We ran HSE06 on r²SCAN geometries on a Zn atom (neighbours O at 1.93, 1.96 and 2.00 Å; H at 1.72 Å; nearest metal Zn at 2.65 Å; 1.72 Å from the defect) at interstitial H (charge -1; as H on metal; nearest metals Zn at 1.7 Å, Zn at 1.9 Å, Zn at 2.3 Å, Zn at 2.6 Å and Zn at 3.1 Å) in amorphous InZnO_x (In/Zn = 1/5) (remark: such values missed their lab check; a learned potential made the glass; usually not the lowest form at this charge; the sign means little, as η is near 1) and found that its C_Q(⁶⁷Zn) is -15.6 MHz and its electric field gradient asymmetry parameter is 0.87.
We ran LAK on r²SCAN geometries on a Zn atom (bonded to 4 O; 3.54 Å from the defect) at an O vacancy (charge 0; the missing O was bonded to 1 Ga and 3 Zn; nearest metals Zn at 1.5 Å, Zn at 1.6 Å, Zn at 1.9 Å, Ga at 2.6 Å and Zn at 3.1 Å) in amorphous In-Ga-Zn oxide (In:Ga:Zn = 1:3:6) (remark: such values missed their lab check; a learned potential made the glass; includes a lasting rearrangement of the glass) and found that its C_Q(⁶⁷Zn) is 16.0 MHz.
When a Zn atom (bonded to 5 O at 2.02 to 2.15 Å) in amorphous InGaZnO4 (defect-free, quenched sample 5) is calculated with HSE06 on r²SCAN geometries (remark: such values missed their lab check; a learned potential made the glass), the C_Q(⁶⁷Zn) is 4.2 MHz.
When a Zn atom (bonded to 4 O; 3.40 Å from the defect) at an O vacancy (charge +2; the missing O was bonded to 2 In and 1 Ga; nearest metals In at 2.2 Å, Ga at 2.5 Å, In at 2.5 Å, Zn at 3.4 Å and In at 3.9 Å) in amorphous In-Ga-Zn oxide (In:Ga:Zn = 1:1:2) is calculated with r2SCAN meta-GGA (remark: such values missed their lab check; a learned potential made the glass; includes a lasting rearrangement of the glass), the C_Q(⁶⁷Zn) is 19.6 MHz and the electric field gradient asymmetry parameter is 0.18.
We ran HSE06 on r²SCAN geometries on a Zn atom (bonded to 5 O; to 4 O without the defect; 1.55 Å from the defect) at an O vacancy holding one H (charge +1; as H on metal; the missing O was bonded to 3 In and 1 Zn; nearest metals Zn at 1.6 Å, In at 2.1 Å, In at 2.6 Å, Zn at 3.0 Å and In at 3.0 Å) in amorphous In-Ga-Zn oxide (In:Ga:Zn = 5:1:3) (remark: such values missed their lab check; a learned potential made the glass; the sign means little, as η is near 1) and found that its C_Q(⁶⁷Zn) is -6.9 MHz.
We ran r2SCAN meta-GGA on a Zn atom (bonded to 4 O; 2.45 Å from the defect) at interstitial H (charge +1; as a hydroxyl; nearest metals Ga at 2.4 Å, Zn at 2.5 Å, Ga at 2.7 Å, Ga at 2.8 Å and Zn at 2.8 Å) in amorphous Ga-Zn oxide (Ga:Zn = 2:1) (remark: such values missed their lab check; a learned potential made the glass) and found that its C_Q(⁶⁷Zn) is 19.5 MHz and its electric field gradient asymmetry parameter is 0.75.
We ran HSE06 on r²SCAN geometries on a Zn atom (bonded to 4 O; 3.47 Å from the defect) at interstitial H (charge -1; as a hydroxyl; nearest metals Zn at 2.4 Å, Zn at 2.6 Å, Zn at 2.7 Å, Zn at 2.7 Å and Zn at 2.9 Å) in amorphous InZnO_x (In/Zn = 1/1) (remark: such values missed their lab check; a learned potential made the glass; it may ionize in a larger cell; metals trap two of the electrons, and in HSE06 such forms are almost never as stable as charge +1; includes a lasting rearrangement of the glass) and found that its C_Q(⁶⁷Zn) is -32.9 MHz.
When a Zn atom (bonded to 4 O at 1.92 to 2.00 Å) in amorphous InGaZnO_x (In/Ga/Zn molar ratio 1/4/1) (defect-free, quenched sample 2) is calculated with LAK on r²SCAN geometries (remark: such values missed their lab check; a learned potential made the glass), the C_Q(⁶⁷Zn) is -11.8 MHz.
When a Zn atom (bonded to 4 O; 3.31 Å from the defect) at interstitial H (charge -1; as a hydroxyl; nearest metals Zn at 2.3 Å, Zn at 2.5 Å, Zn at 2.6 Å, In at 2.7 Å and Zn at 3.0 Å) in amorphous InZnO_x (In/Zn = 1/3) is calculated with r2SCAN meta-GGA (remark: such values missed their lab check; a learned potential made the glass; it may ionize in a larger cell; metals trap two of the electrons, and in HSE06 such forms are almost never as stable as charge +1), the C_Q(⁶⁷Zn) is 22.2 MHz and the electric field gradient asymmetry parameter is 0.63.
When a Zn atom (bonded to 4 O; to 5 O without the defect; 2.12 Å from the defect) at interstitial H (charge -1; as a hydroxyl; nearest metals Zn at 2.1 Å, In at 2.4 Å, Zn at 2.5 Å, Zn at 2.6 Å and Zn at 2.9 Å) in amorphous InGaZnO_x (In/Ga/Zn molar ratio 5/1/6) is calculated with LAK on r²SCAN geometries (remark: such values missed their lab check; a learned potential made the glass; the structure isn't a minimum in HSE06; it may ionize in a larger cell; metals trap two of the electrons, and in HSE06 such forms are almost never as stable as charge +1; includes a lasting rearrangement of the glass), the C_Q(⁶⁷Zn) is -26.5 MHz.
We ran r2SCAN meta-GGA on a Zn atom (bonded to 4 O; 2.95 Å from the defect) at interstitial H (charge -1; as H on metal; nearest metals In at 1.9 Å, In at 1.9 Å, Ga at 2.7 Å, Zn at 3.0 Å and Zn at 3.0 Å) in amorphous In-Ga-Zn oxide (In:Ga:Zn = 3:1:1) (remark: such values missed their lab check; a learned potential made the glass; usually not the lowest form at this charge; includes a lasting rearrangement of the glass) and found that its C_Q(⁶⁷Zn) is 15.2 MHz and its electric field gradient asymmetry parameter is 0.75.
When a Zn atom (bonded to 5 O; 2.79 Å from the defect) at interstitial H (charge +1; as a hydroxyl; nearest metals Zn at 2.4 Å, In at 2.6 Å, In at 2.7 Å, Zn at 2.8 Å and Ga at 2.9 Å) in amorphous InGaZnO_x (In/Ga/Zn molar ratio 2/2/1) is calculated with r2SCAN meta-GGA (remark: such values missed their lab check; a learned potential made the glass), the C_Q(⁶⁷Zn) is -13.9 MHz and the electric field gradient asymmetry parameter is 0.79.
When a Zn atom (with a share of the trapped electrons; neighbours O at 1.87, 2.19 and 2.22 Å; nearest metal In at 2.46 Å; 2.41 Å from the defect) at an O vacancy holding one H (charge -1; as H on metal; the missing O was bonded to 1 In, 1 Ga and 2 Zn; nearest metals In at 1.9 Å, Ga at 1.9 Å, Zn at 2.4 Å, Zn at 2.4 Å and Zn at 3.4 Å) in amorphous InGaZnO_x (In/Ga/Zn molar ratio 2/1/3) is calculated with r2SCAN meta-GGA (remark: such values missed their lab check; a learned potential made the glass; it may ionize in a larger cell; metals trap two of the electrons, and in HSE06 such forms are almost never as stable as charge +1), the C_Q(⁶⁷Zn) is -38.2 MHz and the electric field gradient asymmetry parameter is 0.10.
We ran LAK on r²SCAN geometries on a Zn atom (bonded to 4 O at 1.98 to 2.05 Å) in amorphous In-Zn oxide (In:Zn = 2:1) (defect-free, quenched sample 2) (remark: such values missed their lab check; a learned potential made the glass) and found that its C_Q(⁶⁷Zn) is -15.3 MHz.
We ran r²SCAN with semicore states on a Zn atom (bonded to 4 O at 1.87 to 2.13 Å) (the lower in coupling of 2 such) in amorphous InGaZnO_x (In/Ga/Zn molar ratio 1/1/4) (defect-free, quenched sample 2) (remark: such values missed their lab check; a learned potential made the glass) and found that its C_Q(⁶⁷Zn) is -32.0 MHz.
We ran LAK on r²SCAN geometries on a Zn atom (bonded to 4 O at 1.93 to 2.06 Å) in amorphous InGaZnO_x (In/Ga/Zn molar ratio 2/1/2) (defect-free, quenched sample 4) (remark: such values missed their lab check; a learned potential made the glass) and found that its C_Q(⁶⁷Zn) is 23.1 MHz.
When a Zn atom (with a share of the trapped electrons; neighbours O at 2.01, 2.03 and 2.05 Å; nearest metal In at 2.70 Å; 3.5 Å from the defect) at interstitial H (charge -1; as a hydroxyl; nearest metals Ga at 2.3 Å, Ga at 2.4 Å, Ga at 2.5 Å, In at 2.5 Å and In at 2.8 Å) in amorphous InGaZnO_x (In/Ga/Zn molar ratio 2/3/1) is calculated with HSE06 on r²SCAN geometries (remark: such values missed their lab check; a learned potential made the glass; it may ionize in a larger cell; metals trap two of the electrons, and in HSE06 such forms are almost never as stable as charge +1), the C_Q(⁶⁷Zn) is 13.2 MHz and the electric field gradient asymmetry parameter is 0.15.
When a Zn atom (bonded to 4 O; 3.46 Å from the defect) at an O vacancy (charge 0; the missing O was bonded to 1 In, 1 Ga and 2 Zn; nearest metals Ga at 1.6 Å, In at 1.7 Å, Zn at 2.4 Å, Zn at 2.5 Å and Zn at 3.5 Å) in amorphous InGaZnO_x (In/Ga/Zn molar ratio 4/1/1) is calculated with LAK on r²SCAN geometries (remark: such values missed their lab check; a learned potential made the glass), the C_Q(⁶⁷Zn) is -29.0 MHz.
When a Zn atom (bonded to 4 O; 2.53 Å from the defect) at interstitial H (charge -1; as a hydroxyl; nearest metals Zn at 2.5 Å, Ga at 2.8 Å, In at 2.8 Å, In at 3.0 Å and In at 3.0 Å) in amorphous InGaZnO_x (In/Ga/Zn molar ratio 2/1/1) is calculated with LAK on r²SCAN geometries (remark: such values missed their lab check; a learned potential made the glass; it may ionize in a larger cell; metals trap two of the electrons, and in HSE06 such forms are almost never as stable as charge +1), the C_Q(⁶⁷Zn) is 35.4 MHz.
When a Zn atom (bonded to 3 O; to 4 O without the defect; 2.69 Å from the defect) at an O vacancy (charge +2; the missing O was bonded to 1 Ga and 3 Zn; nearest metals Zn at 2.3 Å, Zn at 2.4 Å, Ga at 2.7 Å, Zn at 2.7 Å and Zn at 3.2 Å) in amorphous GaZnO_x (Ga/Zn = 1/5) is calculated with HSE06 on r²SCAN geometries (remark: such values missed their lab check; a learned potential made the glass), the C_Q(⁶⁷Zn) is 52.2 MHz.
We ran LAK on r²SCAN geometries on a Zn atom (bonded to 4 O; 3.60 Å from the defect) (the lower in coupling of 2 such) at an O vacancy holding one H (charge -1; as H on metal; the missing O was bonded to 1 In and 3 Zn; nearest metals In at 1.9 Å, Zn at 1.9 Å, Zn at 2.3 Å, Zn at 2.4 Å and Zn at 3.6 Å) in amorphous InZnO_x (In/Zn = 1/2) (remark: such values missed their lab check; a learned potential made the glass; it may ionize in a larger cell; metals trap two of the electrons, and in HSE06 such forms are almost never as stable as charge +1) and found that its C_Q(⁶⁷Zn) is 23.0 MHz.
We ran HSE06 on r²SCAN geometries on a Zn atom (bonded to 4 O; to 5 O without the defect; 2.51 Å from the defect) at an O vacancy holding one H (charge -1; as H on metal; the missing O was bonded to 1 In, 2 Ga and 1 Zn; nearest metals Ga at 1.8 Å, In at 2.0 Å, In at 2.2 Å, Zn at 2.5 Å and In at 3.2 Å) in amorphous InGaZnO_x (In/Ga/Zn molar ratio 1/2/1) (remark: such values missed their lab check; a learned potential made the glass; the structure isn't a minimum in HSE06; metals trap two of the electrons, and in HSE06 such forms are almost never as stable as charge +1) and found that its C_Q(⁶⁷Zn) is 21.0 MHz.